With DFT-PBEsol, we obtain for RuPb2 [I4/mcm] a near-Fermi-level density of states (DOS, window half-width ≈ 0.2 eV) of 0.883 states/eV per atom.